Compound	Symmetry	System	Method	Remark	Result
cubic Y<sub>2</sub>O<sub>3</sub>	Ia-3, cubic	nitrogen–fluorine complex (N<sub>O</sub>–F<sub>O</sub>), charge +1, spin 1/2, about C1 symmetry, nucleus: O with 4 Y at 2.25 to 2.36 Å, 2.99 Å from the atom with the most spin	HSE06	-	isotropic ¹⁷O hyperfine coupling a -2.74 MHz; axial ¹⁷O hyperfine coupling b (A∥ = a + 2b) -2.50 MHz; quadrupole coupling eQVzz/h of ¹⁷O -0.63 MHz; field-gradient asymmetry η 0.25; net spin on the atom (in its Voronoi cell) 0.013 electrons; net p spin on the atom (in its PAW sphere) 0.011 electrons
adsorbate-free Ag(111) surface	-	ordered monolayer of the amine C4H11N (R-NH2 → RNH2*, R = butyl), 4.63 molecules per square nanometre, with 1 in the computational cell	rev-vdW-DF2	this kind of calculation missed its lab check; such tilts were far too large	tilt of the tails from the surface normal 31 degrees
Y_W with adjacent adsorbed H in monolayer 2H-WS<sub>2</sub> without substrate	-	-	dielectric-dependent range-separated hybrid r²SCAN	the same atoms are lower as another defect; such values missed their lab check	transition level above valence band (-1/-2) 2.38 eV; transition level below conduction band (-1/-2) 0.55 eV; transition level relative to the vacuum level (-1/-2) -4.05 eV
protolysis reaction ScBr<sub>3</sub>(g) + (CH<sub>3</sub>)<sub>3</sub>CNH<sub>2</sub>(g) → Sc((CH<sub>3</sub>)<sub>3</sub>CNH)Br<sub>2</sub>(g) + HBr(g)	-	-	ωB97M-V//ωB97X-D3(BJ)	this method missed its lab check on transition metals' reaction enthalpies	reaction enthalpy at 298 K 78.4 kJ/mol; Gibbs energy of reaction at 100 °C and 1 bar 87.9 kJ/mol; Gibbs energy of reaction at 200 °C and 1 bar 90.6 kJ/mol; Gibbs energy of reaction at 300 °C and 1 bar 93.2 kJ/mol; Gibbs energy of reaction at 400 °C and 1 bar 95.7 kJ/mol
first-order saddle point on the gas-phase ligand-exchange pathway from TaH<sub>2</sub>Br<sub>3</sub> + SiH<sub>4</sub> to TaH<sub>3</sub>Br<sub>2</sub> + SiH<sub>3</sub>Br	-	S = 0 pathway	ωB97X-D3(BJ)	-	Si-Br distance (forming bond) 2.44 Å; Si-Br Mayer bond order (forming bond) 0.69
amorphous In-Zn oxide (In:Zn = 1:1)	-	Zn atom (neighbours O at 1.82, 1.86 and 2.00 Å; nearest metal Zn at 2.81 Å; 2.62 Å from the defect) at an O vacancy (charge +2; the missing O was bonded to 1 In and 3 Zn; nearest metals In at 1.9 Å, Zn at 2.2 Å, Zn at 2.6 Å, Zn at 3.0 Å and Zn at 3.3 Å)	LAK on r²SCAN geometries	such values missed their lab check; a learned potential made the glass; includes a lasting rearrangement of the glass	quadrupole coupling C_Q of ⁶⁷Zn 54.1 MHz; field-gradient asymmetry η 0.64
the aqueous oxidation of the Si-Sb bond of Si(OH)3-SbH2 (a cluster model of antimony-doped silicon) by peracetic acid	-	3 further explicit waters, etchant at 1 mol/L, a second alternative to the lowest path found, multistep oxidation	ωB97M-V/SMD//B3LYP-D4	this method missed its lab check; rough, as a constrained structure stands in for a saddle	Gibbs energy barrier at 25 °C (largest rise from the reactants or any minimum reached first) 84.6 kJ/mol
AlN(10-10), with one NH2 on each top Al and one H on each top N	-	Cl atom (bonded to Al; accepting 2 H bonds from N) of intact adsorbed AlMe2Cl, coverage 1.08 per nm²	r²SCAN+rVV10	-	bond length Cl-Al 2.22 Å; shortest hydrogen-bond length from H to its acceptor (accepted from N) 2.35 Å; height above the adsorbate-free surface's top heavy atom 1.3 Å
the gas-phase dissociative ionization e⁻ + CoCp(thf) → CoCp⁺ + THF + 2 e⁻	-	thf: tetrahydrofuran	r²SCAN-D4//ωB97X-D3(BJ)	not checked against measurements	thermochemical threshold energy at 0 K 7.94 eV
BN	F-43m, cubic	cobalt-for-boron substitution, charge +1, spin 1/2, about Cs symmetry, nucleus: N with 4 B at 1.54 to 1.57 Å, 3.96 Å from the atom with the most spin	HSE06	-	principal ¹⁴N hyperfine value (smallest in size) 3.50 MHz; principal ¹⁴N hyperfine value (middle in size) 3.56 MHz; principal ¹⁴N hyperfine value (largest in size) 6.55 MHz; core-polarization part of the isotropic ¹⁴N hyperfine coupling -0.82 MHz
unsupported (101) nanosheet comprising 12 cationic layers of orthorhombic Pca21-Hf<sub>0.5</sub>Zr<sub>0.5</sub>O<sub>2</sub>	-	spontaneous polarization along c, Hf/Zr/Hf/Zr plane sequence, 1 OH⁻/37 Å² added to the + face, 1 H⁺/37 Å² to the − face	PBEsol on r²SCAN+rVV10 geometries	not checked against measurements; the bare film is only metastable	energy change from the bare film (per pair of charges put on the faces, taking up H2O, negative if favorable) -3.454 eV
bare iridium (111) substrate	-	band of the in-plane vibration of H bonded to three Ir (the higher in wavenumber of 2 such; one mode per cell) at the reacting site after the step SiHMe3 → SiMe3* + H*, slab model with a cell area of 1.0 nm²	rev-vdW-DF2	such values missed their lab check in r2SCAN+rVV10; the product may have lower forms	harmonic wavenumber 668 cm-1
Zn on Hf's site near the interface of amorphous HfO2 on amorphous InGa3Zn2O8	-	0.1 Å into the amorphous InGa3Zn2O8 from interface 1, at a site bonded to 6 O	TASK	one site in one model; includes a wider rearrangement of the stack; involves a charge at which the stack's own anions bond to each other; not converged with the cell's size; the same calculation in HSE06 missed its lab check	effective correlation energy U (charge +1) 1.56 eV; effective correlation energy U (charge 0) -0.05 eV
α-cristobalite SiO<sub>2</sub>(101) surface with 4.9 single silanol groups/nm²	-	reaction O-SiH3* + OH → O-SiH2(OH)* + H (ligand's substitution by a radical; following O-H* + SiH3(NiPr2) → O-SiH3* + HNiPr2; the grafted Si is bonded to one O of the surface), computational cell spanning 1.63 nm^2	HSE06-D3(BJ)//r²SCAN+rVV10	-	calculated gap of the thin slab with its surface states (before the step) 7.51 eV; highest occupied level of the slab (before the step, relative to vacuum) -8.86 eV; lowest unoccupied level of the slab (before the step, relative to vacuum) -1.35 eV; calculated gap of the thin slab with its surface states (after the step, with any gaseous product gone) 7.55 eV; highest occupied level of the slab (after the step, with any gaseous product gone, relative to vacuum) -8.89 eV; lowest unoccupied level of the slab (after the step, with any gaseous product gone, relative to vacuum) -1.34 eV
nitrogen vacancy (V_N) in the vicinity of the Si<sub>4</sub>O<sub>5</sub>N<sub>2</sub>/Si(001) interface	-	layer: amorphous Si<sub>4</sub>O<sub>5</sub>N<sub>2</sub>, distance from interface 1: 1.7 Å, bonded atoms: 3 Si	HSE06	one site in one model; the carrier is trapped on other atoms nearby; its rebonding leaves an atom further out short of a bond; this method missed its lab check; includes rebonding	vertical level above valence band of Si (charge 0 to +1) 0.07 eV; relaxation energy after the vertical transition (charge 0 to +1) 0.63 eV; mass-weighted displacement ΔQ between the charge states (+1/0) 17.1 amu^½ Å
(0001)-oriented β-Si<sub>3</sub>N<sub>4</sub> covered by NH<sub>2</sub> and NH species at respective areal densities of 6.0 and 6.0 per nm²	-	etch step (*N)2(*NH)Si(CF3) + HF(g) → (*N)2(*NH)SiF + CHF3(g) (HF replacing CF3), lateral cell size: 1.50 nm²	HSE06-D3(BJ)//r²SCAN+rVV10 with a CCSD(T) cluster correction	r2SCAN+rVV10 missed its lab check on barriers; a higher saddle may lie on the way; a lower path may exist	activation barrier (from the adsorbed state) 2.92 eV; transition-state energy (relative to the separated reactants) 2.42 eV; reverse barrier (from the adsorbed products) 4.56 eV